Q: What does DFT (r2SCAN) give for a near-interface V_Ga at Al2O3/Ga-terminated GaAs(001) (6.1 Å into the GaAs from interface 1, the upper cation-terminated (001) face of GaAs against Al2O3, at a site bonded to 4 As) (remark: one site in one model; shallow levels aren't counted; the defect moves or rebonds away from this site)?
A: The stable charge state at the VBM of GaAs is 1 e and the favored charge state under n-type-limit conditions, E_F = E_C of GaAs is -3 e.